4H-silicon carbide, Ti-F pair (Ti_Si–F_i), 4H polytype, charge 0, spin 1/2, on the quasi-cubic site of Si, about Cs symmetry, nucleus: F with 1 C at 1.43 Å and 1 Ti at 1.87 Å, part of the defect, 1.87 Å from the atom with the most spin | HSE06 (remark: this charge is never the stable one; rough, as it's sensitive to the k-mesh; in a test radical the isotropic part was over 25% off the all-electron value) | smallest-magnitude principal value of the ¹⁹F hyperfine tensor 15.5 MHz | ¹⁹F hyperfine A-tensor eigenvalue with the second-largest absolute value 27.6 MHz | principal fluorine-19 hyperfine coupling of greatest magnitude 46.6 MHz | core spin-polarization component of the ¹⁹F isotropic HFCC -0.97 MHz